compound & symmetry & method & bulk modulus B [GPa] \\
\hline
CsInF3 & Fm-3m & r²SCAN & 38 \\